Simulation summary

LDA gives tetragonal Ga1 La1 O4 Sr1 [I4mm] (+1% uniaxial strain parallel to [110]) a calculated lowest direct bandgap of 3.447 eV.